DFT results

| compound | system | theory | remark | upper limit of log10 k∞ (k∞ in s⁻¹) at 200 °C | upper limit of log10 k∞ (k∞ in s⁻¹) at 300 °C | upper limit of log10 k∞ (k∞ in s⁻¹) at 400 °C |
|---|---|---|---|---|---|---|
| gas-phase reaction In(CF3)Cl2 → In(CF3)Cl + Cl | - | a collision-limit estimate on PBE0-D3(BJ) | not checked against measurements | -23.0 | -16.0 | -11.2 |
| gas-phase reaction CrF3 → CrF2 + F | - | a collision-limit estimate on ωB97M(2)//PBE0-D3(BJ) | not checked against measurements | -33.1 | -24.4 | -18.2 |
| gas-phase reaction AsCl2(NEtMe) → AsCl2 + NEtMe | - | a collision-limit estimate on PBE0-D3(BJ) | not checked against measurements | -6.6 | -2.0 | 1.2 |
| gas-phase reaction RuCp(SiH3)(CO)2 → Ru(SiH3)(CO)2 + Cp | - | a collision-limit estimate on r2SCAN-D4//PBE0-D3(BJ) | not checked against measurements | -27.4 | -19.0 | -13.0 |
| the gas-phase reaction Sn(OiPr)4 → Sn(OiPr)3 + OiPr | - | a collision-limit estimate on ωB97M-V//PBE0-D3(BJ) | not checked against measurements | -15.0 | -8.7 | -4.3 |
| gas-phase reaction SiCl3(OSiMe3) → SiCl3 + OSiMe3 | - | a collision-limit estimate on CCSD(T)//PBE0-D3(BJ) | not checked against measurements | -44.4 | -33.2 | -25.3 |
| gas-phase reaction GaBr → Ga + Br | - | a collision-limit estimate on ωB97M(2)//PBE0-D3(BJ) | not checked against measurements | -29.9 | -22.1 | -16.6 |
| the gas-phase reaction HfFCl3 → HfFCl2 + Cl | - | a collision-limit estimate on PBE0-D3(BJ) | not checked against measurements | -38.0 | -28.4 | -21.7 |
| gas-phase reaction RuCl4 → RuCl3 + Cl | - | a collision-limit estimate on ωB97M-V//PBE0-D3(BJ) | not checked against measurements; a ground state's spin is unsure | -7.6 | -3.2 | 0.0 |
| the gas-phase reaction Zr(MeCp)(OiPr)3 → Zr(MeCp)(OiPr)2 + OiPr | - | a collision-limit estimate on PBE0-D3(BJ) | not checked against measurements | -28.2 | -19.7 | -13.8 |
| gas-phase reaction Si(NMe2)3(NC4H8) → Si(NMe2)3 + NC4H8 | NC4H8: pyrrolidino | a collision-limit estimate on ωB97M-V//PBE0-D3(BJ) | not checked against measurements | -25.1 | -17.1 | -11.4 |
| gas-phase reaction BiH2(NHMe) → BiH2 + NHMe | - | a collision-limit estimate on ωB97M(2)//PBE0-D3(BJ) | not checked against measurements | -3.1 | 0.6 | 3.2 |
| gas-phase reaction Li(mmp) → Li + mmp | mmp: 1-methoxy-2-methyl-2-propoxo | a collision-limit estimate on CCSD(T)//PBE0-D3(BJ) | not checked against measurements | -30.3 | -22.1 | -16.3 |
| gas-phase reaction Hf(SiH3)(OMe)3 → Hf(SiH3)(OMe)2 + OMe | - | a collision-limit estimate on ωB97M-V//PBE0-D3(BJ) | not checked against measurements | -37.5 | -27.5 | -20.4 |
| gas-phase reaction [NiCl2]2 → 2 NiCl2 | - | a collision-limit estimate on ωB97M(2)//PBE0-D3(BJ) | not checked against measurements; a ground state's spin is unsure | 2.7 | 5.2 | 7.0 |
| gas-phase reaction Ti(tBu)(NMe2)3 → Ti(NMe2)3 + tBu | - | a collision-limit estimate on ωB97M-V//PBE0-D3(BJ) | not checked against measurements; unsure, as CCSD(T) disagrees | -3.1 | 1.0 | 3.8 |
| gas-phase reaction VMeCl3 → VCl3 + Me | - | a collision-limit estimate on ωB97M(2)//PBE0-D3(BJ) | not checked against measurements | -3.0 | 0.6 | 3.1 |
| gas-phase reaction GeH3I → GeH2I + H | - | a collision-limit estimate on ωB97M-V//PBE0-D3(BJ) | not checked against measurements | -19.9 | -13.4 | -8.8 |
| the gas-phase reaction VCl3Br → VCl3 + Br | - | a collision-limit estimate on ωB97M-V//PBE0-D3(BJ) | not checked against measurements; unsure, as CCSD(T) disagrees | -5.6 | -1.7 | 1.0 |
| gas-phase reaction Sr(OtBu)2 → Sr(OtBu) + OtBu | - | a collision-limit estimate on ωB97M-V//PBE0-D3(BJ) | not checked against measurements | -25.4 | -17.8 | -12.4 |
| gas-phase reaction ZnMe → Zn + Me | - | a collision-limit estimate on PBE0-D3(BJ) | not checked against measurements | 7.1 | 8.6 | 9.6 |
| gas-phase reaction [Ba(OMe)2]2 → 2 Ba(OMe)2 | - | a collision-limit estimate on ωB97M-V//PBE0-D3(BJ) | not checked against measurements | -2.3 | 1.7 | 4.5 |
| gas-phase reaction TiF(OH)3 → Ti(OH)3 + F | - | a collision-limit estimate on PBE0-D3(BJ) | not checked against measurements | -43.5 | -32.9 | -25.5 |
| the gas-phase reaction MoO2(acac)2 → MoO2(acac) + acac | acac: acetylacetonato | a collision-limit estimate on CCSD(T)//PBE0-D3(BJ) | not checked against measurements | -14.1 | -7.9 | -3.6 |
| gas-phase reaction ScH3 → ScH2 + H | - | a collision-limit estimate on PBE0-D3(BJ) | not checked against measurements | -14.4 | -9.0 | -5.3 |
| gas-phase reaction ScCl3(NMe3) → ScCl3 + NMe3 | - | a collision-limit estimate on r2SCAN-D4//PBE0-D3(BJ) | not checked against measurements | -0.4 | 2.9 | 5.2 |
| gas-phase reaction AlCl2(OH) → AlCl(OH) + Cl | - | a collision-limit estimate on r2SCAN-D4//PBE0-D3(BJ) | not checked against measurements | -36.1 | -26.9 | -20.5 |
| gas-phase reaction ReEt(CO)5 → ReEt(CO)4 + CO | - | a collision-limit estimate on CCSD(T)//PBE0-D3(BJ) | not checked against measurements | 4.8 | 7.0 | 8.5 |
| gas-phase reaction TiCl3(OPh) → TiCl3 + OPh | - | a collision-limit estimate on CCSD(T)//PBE0-D3(BJ) | not checked against measurements | -17.9 | -11.5 | -7.0 |
| gas-phase reaction TiCpEt3 → TiCpEt2 + Et | - | a collision-limit estimate on PBE0-D3(BJ) | not checked against measurements | -2.0 | 1.7 | 4.4 |
| gas-phase reaction As(OSiMe3)3 → As(OSiMe3)2 + OSiMe3 | - | a collision-limit estimate on r2SCAN-D4//PBE0-D3(BJ) | not checked against measurements | -20.9 | -13.6 | -8.4 |
| gas-phase reaction BiCl2(NMe2) → BiCl2 + NMe2 | - | a collision-limit estimate on PBE0-D3(BJ) | not checked against measurements | -0.5 | 2.9 | 5.3 |